formula, case, functional, remark, thermochemical threshold energy at 0 K [eV]
gas-phase dissociative ionization e⁻ + LaH(iPr)2 → LaH(iPr) + iPr⁺ + 2 e⁻, -, r²SCAN-D4//ωB97X-D3(BJ), not checked against measurements, 9.72
the gas-phase dissociative electron attachment e⁻ + Mn(SiH3)(CO)5 → Mn(SiH3)(CO)4⁻ + CO, -, ωB97M-V//ωB97X-D3(BJ), not checked against measurements, -0.59
the gas-phase dissociative ionization e⁻ + Hf(NiPr2)(OMe)3 → Hf(OMe)3 + NiPr2⁺ (rearranged) + 2 e⁻, -, B2GP-PLYP-D3(BJ)//ωB97X-D3(BJ), not checked against measurements, 8.67
gas-phase dissociative ionization e⁻ + SbMe2(OSiMe3) → SbMe2 + OSiMe3⁺ (rearranged) + 2 e⁻, -, ωB97M-V//ωB97X-D3(BJ), not checked against measurements, 9.64
gas-phase dissociative electron attachment e⁻ + ScCl3(NMe3) → ScCl2(NMe3) + Cl⁻, -, r²SCAN-D4//ωB97X-D3(BJ), not checked against measurements, 1.87
the gas-phase dissociative ionization e⁻ + VCp(OH) → V(OH) + Cp⁺ + 2 e⁻, -, CCSD(T)//ωB97X-D3(BJ), not checked against measurements, 13.30
gas-phase ion-pair formation e⁻ + Cu(acac)(C2Me2) → Cu(acac)⁻ + MeC≡CMe⁺ + e⁻, "C2Me2: 2-butyne, acac: acetylacetonato", B2GP-PLYP-D3(BJ)//ωB97X-D3(BJ), not checked against measurements, 10.84
gas-phase dissociative electron attachment e⁻ + SbH(tBu)2 → Sb(tBu)2⁻ + H, -, ωB97M-V//ωB97X-D3(BJ), not checked against measurements, 1.68
gas-phase dissociative ionization e⁻ + GeCl2(OiPr) → GeCl(OiPr) + Cl⁺ + 2 e⁻, -, CCSD(T)//ωB97X-D3(BJ), not checked against measurements, 14.69
the gas-phase dissociative electron attachment e⁻ + Ru(allyl)(CO)2 → Ru(CO)2 + allyl⁻, -, CCSD(T)//ωB97X-D3(BJ), not checked against measurements, 2.65
gas-phase dissociative ionization e⁻ + CoCp(SMe2) → CoCp⁺ + Me2S + 2 e⁻, -, r²SCAN-D4//ωB97X-D3(BJ), not checked against measurements, 8.44
the gas-phase ion-pair formation e⁻ + GaH2(hmds) → GaH(hmds)⁺ + H⁻ + e⁻, hmds: bis(trimethylsilyl)amido, ωB97M-V//ωB97X-D3(BJ), not checked against measurements, 8.45
the gas-phase dissociative electron attachment e⁻ + NbF5(PMe3) → NbF5⁻ + PMe3, -, ωB97M-V//ωB97X-D3(BJ), not checked against measurements, -0.82
gas-phase dissociative ionization e⁻ + LaCl2(NHtBu) → LaCl(NHtBu)⁺ + Cl + 2 e⁻, -, ωB97M-V//ωB97X-D3(BJ), not checked against measurements, 10.43
gas-phase dissociative ionization e⁻ + SiCl3(NEt2) → SiCl2(NEt2) + Cl⁺ + 2 e⁻, -, CCSD(T)//ωB97X-D3(BJ), not checked against measurements, 17.65
gas-phase ion-pair formation e⁻ + Ti(MeCp)H3 → Ti(MeCp)H2⁺ (rearranged) + H⁻ + e⁻, -, r²SCAN-D4//ωB97X-D3(BJ), not checked against measurements, 8.09
gas-phase dissociative electron attachment e⁻ + SiCl3(hmds) → SiCl2(hmds)⁻ + Cl, hmds: bis(trimethylsilyl)amido, ωB97M-V//ωB97X-D3(BJ), not checked against measurements, 2.29
the gas-phase ion-pair formation e⁻ + Mo(CO)5(thf) → Mo(CO)5⁻ + THF⁺ + e⁻, thf: tetrahydrofuran, B2GP-PLYP-D3(BJ)//ωB97X-D3(BJ), not checked against measurements, 8.62
gas-phase dissociative electron attachment e⁻ + SeH(NHtBu) → Se(NHtBu)⁻ + H, -, B2GP-PLYP-D3(BJ)//ωB97X-D3(BJ), not checked against measurements, 1.30
gas-phase dissociative electron attachment e⁻ + Al(OH)(Me-amd)2 → Al(OH)(Me-amd) + Me-amd⁻, "Me-amd: N,N'-dimethylacetamidinato", B2GP-PLYP-D3(BJ)//ωB97X-D3(BJ), not checked against measurements, 3.09
the gas-phase ion-pair formation e⁻ + CoCp(PMe3) → Co(PMe3)⁺ + Cp⁻ + e⁻, -, B2GP-PLYP-D3(BJ)//ωB97X-D3(BJ), not checked against measurements, 7.46
gas-phase ion-pair formation e⁻ + Rh(NMe2)2 → Rh(NMe2)⁻ + NMe2⁺ (rearranged) + e⁻, -, r²SCAN-D4//ωB97X-D3(BJ), not checked against measurements, 7.97
"dissociative attachment of a free electron to PH2(NiPr2) (gas phase, products PH(NiPr2)⁻ and H)", -, r²SCAN-D4//ωB97X-D3(BJ), not checked against measurements, 2.33
gas-phase dissociative electron attachment e⁻ + ScH(NMe2)2 → Sc(NMe2)2 + H⁻, -, B2GP-PLYP-D3(BJ)//ωB97X-D3(BJ), not checked against measurements, 2.62